Simulation summary

1. NbIr₃ (space group Pm3̄m, no. 221): v2-sregTM electronic density of states near the Fermi level (within about 0.4 eV) 0.418 states/eV per atom